First-principles data

Q: What does ωB97M-V without VV10//ωB97X-D3(BJ) give for gaseous TiEtCl (name: chloro(ethyl)titanium) (remark: not checked against measurements)?
A: The static electronic polarizability (α_xx + α_yy + α_zz)/3 is 12.5 Å^3.

Task: estimate the ωB97M-V without VV10//ωB97X-D3(BJ) result for gaseous SiMe2I (name: iododimethylsilicon) (remark: not checked against measurements).
Answer: static electronic polarizability (α_xx + α_yy + α_zz)/3 13.9 Å^3

Task: estimate the ωB97M-V without VV10//ωB97X-D3(BJ) result for gaseous Ir(PF3)4 (name: tetrakis(trifluorophosphine)iridium) (remark: not checked against measurements).
Answer: static electronic polarizability (α_xx + α_yy + α_zz)/3 20.0 Å^3

Q: What does ωB97M-V without VV10//ωB97X-D3(BJ) give for gaseous NbF2 (name: niobium difluoride) (remark: not checked against measurements)?
A: The static electronic polarizability (α_xx + α_yy + α_zz)/3 is 7.82 Å^3.

Q: What does ωB97M-V without VV10//ωB97X-D3(BJ) give for gaseous NbMe2 (name: dimethylniobium) (remark: not checked against measurements)?
A: The static electronic polarizability (α_xx + α_yy + α_zz)/3 is 13.6 Å^3.

Task: estimate the ωB97M-V without VV10//ωB97X-D3(BJ) result for gaseous FeH(CO)4 (name: tetracarbonylhydridoiron) (remark: not checked against measurements).
Answer: static electronic polarizability (α_xx + α_yy + α_zz)/3 13.5 Å^3

Task: estimate the ωB97M-V without VV10//ωB97X-D3(BJ) result for gaseous POBr (name: bromooxophosphorus) (remark: not checked against measurements).
Answer: static electronic polarizability (α_xx + α_yy + α_zz)/3 7.40 Å^3

Q: What does ωB97M-V without VV10//ωB97X-D3(BJ) give for gaseous ScCl3(OH2) (name: aquatrichloroscandium) (remark: not checked against measurements)?
A: The static electronic polarizability (α_xx + α_yy + α_zz)/3 is 12.4 Å^3.

Task: estimate the ωB97M-V without VV10//ωB97X-D3(BJ) result for gaseous MoFCl2 (name: dichlorofluoromolybdenum) (remark: not checked against measurements).
Answer: static electronic polarizability (α_xx + α_yy + α_zz)/3 9.93 Å^3

Q: What does ωB97M-V without VV10//ωB97X-D3(BJ) give for gaseous Ru(allyl)2(CO)2 (name: bis(allyl)dicarbonylruthenium) (remark: not checked against measurements)?
A: The static electronic polarizability (α_xx + α_yy + α_zz)/3 is 20.1 Å^3.

Task: estimate the ωB97M-V without VV10//ωB97X-D3(BJ) result for gaseous RhH(PF3)4 (name: hydridotetrakis(trifluorophosphine)rhodium) (remark: not checked against measurements).
Answer: static electronic polarizability (α_xx + α_yy + α_zz)/3 19.3 Å^3

Task: estimate the ωB97M-V without VV10//ωB97X-D3(BJ) result for gaseous CuCp(OH2) (name: aqua(cyclopentadienyl)copper) (remark: not checked against measurements).
Answer: static electronic polarizability (α_xx + α_yy + α_zz)/3 12.7 Å^3

Q: What does ωB97M-V without VV10//ωB97X-D3(BJ) give for gaseous InH3(AsH3) (name: (arsine)trihydridoindium) (remark: not checked against measurements)?
A: The static electronic polarizability (α_xx + α_yy + α_zz)/3 is 11.7 Å^3.

Q: What does ωB97M-V without VV10//ωB97X-D3(BJ) give for gaseous LaCl3 (name: lanthanum trichloride) (remark: not checked against measurements)?
A: The static electronic polarizability (α_xx + α_yy + α_zz)/3 is 12.9 Å^3.

Q: What does ωB97M-V without VV10//ωB97X-D3(BJ) give for gaseous GeH3(NEt2) (name: (diethylamino)germane) (remark: not checked against measurements)?
A: The static electronic polarizability (α_xx + α_yy + α_zz)/3 is 13.6 Å^3.

Q: What does ωB97M-V without VV10//ωB97X-D3(BJ) give for gaseous Rh(SiH3)(CO) (name: carbonyl(silyl)rhodium) (remark: not checked against measurements)?
A: The static electronic polarizability (α_xx + α_yy + α_zz)/3 is 11.7 Å^3.

Q: What does ωB97M-V without VV10//ωB97X-D3(BJ) give for gaseous Mn(OH) (name: hydroxomanganese) (remark: not checked against measurements)?
A: The static electronic polarizability (α_xx + α_yy + α_zz)/3 is 8.00 Å^3.

Q: What does ωB97M-V without VV10//ωB97X-D3(BJ) give for gaseous CoH2F (name: fluorodihydridocobalt) (remark: not checked against measurements; a ground state's spin is unsure; a species has a lower, rearranged form)?
A: The static electronic polarizability (α_xx + α_yy + α_zz)/3 is 4.50 Å^3.

Q: What does ωB97M-V without VV10//ωB97X-D3(BJ) give for gaseous Si(NEt2) (name: (diethylamido)silicon) (remark: not checked against measurements)?
A: The static electronic polarizability (α_xx + α_yy + α_zz)/3 is 14.6 Å^3.

Q: What does ωB97M-V without VV10//ωB97X-D3(BJ) give for gaseous GeF2(NH2) (name: amidodifluorogermanium) (remark: not checked against measurements)?
A: The static electronic polarizability (α_xx + α_yy + α_zz)/3 is 6.28 Å^3.

Task: estimate the ωB97M-V without VV10//ωB97X-D3(BJ) result for gaseous GaMe2Br (name: bromodimethylgallium) (remark: not checked against measurements).
Answer: static electronic polarizability (α_xx + α_yy + α_zz)/3 11.4 Å^3

Q: What does ωB97M-V without VV10//ωB97X-D3(BJ) give for gaseous Co(EtCp)H (name: (ethylcyclopentadienyl)hydridocobalt) (remark: not checked against measurements)?
A: The static electronic polarizability (α_xx + α_yy + α_zz)/3 is 15.8 Å^3.

Q: What does ωB97M-V without VV10//ωB97X-D3(BJ) give for gaseous BCl2(NMe3) (name: dichloro(trimethylamine)boron) (remark: not checked against measurements)?
A: The static electronic polarizability (α_xx + α_yy + α_zz)/3 is 13.9 Å^3.

Task: estimate the ωB97M-V without VV10//ωB97X-D3(BJ) result for gaseous W(CO)3 (name: tricarbonyltungsten) (remark: not checked against measurements).
Answer: static electronic polarizability (α_xx + α_yy + α_zz)/3 13.5 Å^3

Q: What does ωB97M-V without VV10//ωB97X-D3(BJ) give for gaseous Se(SH)2 (name: bis(sulfanyl)selenium) (remark: not checked against measurements)?
A: The static electronic polarizability (α_xx + α_yy + α_zz)/3 is 11.0 Å^3.

Q: What does ωB97M-V without VV10//ωB97X-D3(BJ) give for gaseous SiMeF2 (name: difluoro(methyl)silicon) (remark: not checked against measurements)?
A: The static electronic polarizability (α_xx + α_yy + α_zz)/3 is 6.21 Å^3.

Q: What does ωB97M-V without VV10//ωB97X-D3(BJ) give for gaseous MgCl (name: magnesium monochloride) (remark: not checked against measurements)?
A: The static electronic polarizability (α_xx + α_yy + α_zz)/3 is 9.23 Å^3.

Task: estimate the ωB97M-V without VV10//ωB97X-D3(BJ) result for gaseous Zr(NH2)4 (name: tetraamidozirconium) (remark: not checked against measurements).
Answer: static electronic polarizability (α_xx + α_yy + α_zz)/3 12.3 Å^3

Q: What does ωB97M-V without VV10//ωB97X-D3(BJ) give for gaseous AsMe2(NHMe) (name: dimethyl(methylamino)arsine) (remark: not checked against measurements)?
A: The static electronic polarizability (α_xx + α_yy + α_zz)/3 is 12.0 Å^3.

Q: What does ωB97M-V without VV10//ωB97X-D3(BJ) give for gaseous CoCp(N2) (name: (cyclopentadienyl)(dinitrogen)cobalt) (remark: not checked against measurements)?
A: The static electronic polarizability (α_xx + α_yy + α_zz)/3 is 14.7 Å^3.

Task: estimate the ωB97M-V without VV10//ωB97X-D3(BJ) result for gaseous CuCp(OH) (name: (cyclopentadienyl)(hydroxo)copper) (remark: not checked against measurements).
Answer: static electronic polarizability (α_xx + α_yy + α_zz)/3 13.4 Å^3

Task: estimate the ωB97M-V without VV10//ωB97X-D3(BJ) result for gaseous SiCl2I (name: dichloroiodosilyl radical) (remark: not checked against measurements).
Answer: static electronic polarizability (α_xx + α_yy + α_zz)/3 13.7 Å^3